{"formula": "V₂MoSi", "sg": "Ama2, orthorhombic", "xc": "HSE06 hybrid DFT", "N(E) within ~0.4 eV of EF [states/eV per atom]": 0.496}
{"formula": "CeAgSi₂", "sg": "Cmcm, orthorhombic", "case": "(001) surface, 8.3 Å thick film", "xc": "GGA-PBEsol", "mean NN distance [Å]": 2.553, "film thickness measured between the outermost atomic centers [Å]": 6.262, "minimum nearest-neighbour distance [Å]": 2.329}
{"formula": "VIrAl₂", "sg": "Fm-3m, cubic", "xc": "PBEsol+DMFT", "largest long-lived d-shell local moment in the paramagnetic state [μB]": 2.683, "highest instantaneous on-site magnetic moment of the d electrons [μB]": 3.014}
{"formula": "In5GaP3As3", "sg": "Cm", "case": "neutral F interstitial, 36-atom cell, from the pure elements", "xc": "GGA-PBEsol", "defect formation energy [eV]": -2.16}